At the PET-MAD-S 1.6 (machine-learned potential) level, Nb2Au3 (I4/mmm) shows a C44 of 67.67 GPa, a Poisson's ratio (Voigt–Reuss–Hill average) of 0.334, a polycrystalline longitudinal sound velocity of 3.939 km s⁻¹, a vt (polycrystal) of 1.968 km s⁻¹ and an elastic Debye temperature θD of 253.1 K. At the MACE-MPA-0 (machine-learned potential) level, CaAu3Ga (I4mm) shows a C44 of 10.18 GPa and a Poisson's ratio (Voigt–Reuss–Hill average) of 0.452. At the SevenNet-0 (machine-learned potential) level, YMn2Ga2 intermetallic (No. 129) shows a C44 of 16.25 GPa, a Poisson's ratio (Voigt–Reuss–Hill average) of 0.389, a polycrystalline longitudinal sound velocity of 3.169 km s⁻¹, a vt (polycrystal) of 1.352 km s⁻¹ and an elastic Debye temperature θD of 174.1 K. According to MACE-MPA-0 (machine-learned potential), MgBi2O6 (P-31m) has a C44 of 37.52 GPa, a Poisson's ratio (Voigt–Reuss–Hill average) of 0.327, a polycrystalline longitudinal sound velocity of 4.556 km s⁻¹, a vt (polycrystal) of 2.311 km s⁻¹ and an elastic Debye temperature θD of 323.0 K. According to SevenNet-0 (machine-learned potential), Fe3In (P63/mmc) has a C44 of 32.58 GPa, a Poisson's ratio (Voigt–Reuss–Hill average) of 0.384, a polycrystalline longitudinal sound velocity of 4.002 km s⁻¹, a vt (polycrystal) of 1.736 km s⁻¹ and an elastic Debye temperature θD of 240.5 K. At the MACE-MPA-0 (machine-learned potential) level, the potassium silver gold selenide K2AgAuSe2 (No. 187) shows a C44 of 9.56 GPa, a Poisson's ratio (Voigt–Reuss–Hill average) of 0.296, a polycrystalline longitudinal sound velocity of 3.007 km s⁻¹, a vt (polycrystal) of 1.618 km s⁻¹ and an elastic Debye temperature θD of 175.4 K. At the HSE06 level, the mercury bismuth phosphide HgBiP (No. 160) (remark: doubtful: it relaxed to a cell whose proportions differ from the given one's by over 8%) shows a C44 of 2.89 GPa, a Poisson's ratio (Voigt–Reuss–Hill average) of 0.282, a polycrystalline longitudinal sound velocity of 1.800 km s⁻¹, a vt (polycrystal) of 0.992 km s⁻¹ and an elastic Debye temperature θD of 103.9 K. According to optB86b-vdW, Sc2RuPd intermetallic (No. 225) has a C44 of 56.49 GPa, a Poisson's ratio (Voigt–Reuss–Hill average) of 0.329, a polycrystalline longitudinal sound velocity of 5.375 km s⁻¹, a vt (polycrystal) of 2.716 km s⁻¹ and an elastic Debye temperature θD of 354.2 K.